Simulation summary

SnGeSi [Imm2, No. 44] by AM05 (remark: doubtful: it includes the strain energy of another functional's geometry) => formation energy per atom 0.09 eV per atom